First-principles data

formula  space group  system  method  remark  result
ZrRhPdAl  I-4m2  neutral Zr vacancy, 32-atom cell, from the pure elements  r²SCAN  -  defect formation enthalpy ΔH$_{f}$ 2.59 eV
Cu1 Fe1 Sb1  -  slab cut parallel to the (100) plane, roughly 8 angstroms thick  r²SCAN  -  E$_{vac}$ − E$_{F}$ 4.54 eV
Br6 Cs1 In1 Pb1  P312, no. 149  -  r²SCAN  -  average volume per atom 42.9 A^3/atom
Zr2TiAl3  P63/mmc  -  HSE03  -  calculated band gap 0.00 eV
Ag1 Au1 Pd2 Zn1  Cmcm, no. 63  -  PET-OMAD-S (machine-learned potential)  -  polycrystalline transverse sound velocity 1.951 km s⁻¹; θ$_{D}$^el 264.7 K
Mg1 Mo1 O6 Te1  P2$_{1}$2$_{1}$2, no. 18  -  optB88-vdW  -  m$_{e}$* 1.64 m0
TlCrOsO6  P312  neutral Cr interstitial, 27-atom cell, from the pure elements  GGA-PBEsol  -  defect formation enthalpy ΔH$_{f}$ -2.53 eV
In1 Sb2 Zn2  P-3m1, no. 164  (10-11)-oriented surface, 13.4 Å thick film  r2SCAN+SOC  -  DOS within ~0.2 eV of E$_{F}$ 0.352 states/eV per atom
Ni1 Pd2  Immm, no. 71  (110)-oriented surface, 10.8 Å thick film  r2SCAN+rVV10  -  net spin moment 0.55 Bohr magnetons per atom
Ba2 Zn1  I4/mcm, no. 140  (101)-oriented surface, 8.2 Å thick film  SevenNet-l3i5 (machine-learned potential)  -  surface formation energy 0.19 J m-2
Ba2SrReO6  C2/m  -  HSE  -  calculated band gap 0.00 eV
hexagonal delafossite ScCuO$_{2}$  -  Ge$_{O}$ defect, substitution level 1/16  r²SCAN  -  average distance from the impurity site to its closest neighbour 2.263 angstrom; volume change per atom 1.200 %
Au10 Ga9 Sb9 Zn2  Cm, no. 8  dopant pair: middle  r²SCAN  -  DOS within ~0.4 eV of E$_{F}$ 0.346 states/eV per atom
Au8 Cr1  I4/mmm, no. 139  -  HSE  doubtful: it includes the strain energy of another functional's geometry  enthalpy of formation -0.06 eV/atom
Br2 Cl1 Cs4 H1  P2/m, no. 10  neutral Br$_{Cl}$ defect, 32-atom supercell, referenced to the pure elements  HSE  -  defect formation enthalpy ΔH$_{f}$ 0.31 eV
MgBeSe2  P3m1  (11-20) surface, 11.6 Å film  DFT-LDA  doubtful: it includes the strain energy of another functional's geometry  surface formation energy 0.40 J m-2
Y2CuGa  P4/mmm  -  MACE-MPA-0 (machine-learned potential)  -  K$_{0}$ 72 GPa
Br16 Cl2 Cs6 Ti3 Tl3  Cm, no. 8  dopant pair: middle  GGA-PBEsol  -  cell spin magnetic moment 3 μ_B; largest atomic spin magnetic moment 0.878 μ_B; pair interaction energy E$_{int}$ (negative values indicate attraction) 0.015 eV
Nb4W3Mo4  -  (110) film, about 9 Å thick (on the ordered crystal's own axes), with Ta for the outermost W  MS0  -  DOS within ~0.2 eV of E$_{F}$ 0.740 states/eV per atom
N4 O1 Sr8  F-43m, no. 216  -  GGA-PBEsol  -  m$_{e}$* 0.71 m0
Fe7 Rh1  Im-3m, no. 229  -  r²SCAN  -  DOS within ~0.4 eV of E$_{F}$ 0.648 states/eV per atom; spin polarisation in the vicinity of the Fermi level -58.32 %; largest atomic spin magnetic moment 2.944 μ_B
Cd2Zn3S4Se  Imm2  (100) surface, 3.9 Å film  r²SCAN  -  calculated minimum direct band gap 2.711 eV
CdZn2S2Te  Imm2  Br substituting for Te, 1 in 5  GGA-PBEsol  doubtful: it relaxed to a cell whose proportions differ from the given one's by over 8%  substitution energy E$_{sub}$ -0.03 eV
Mn3Fe2Co3  Pmm2  -  rev-vdW-DF2  doubtful: it includes the strain energy of another functional's geometry  enthalpy of formation -0.02 eV/atom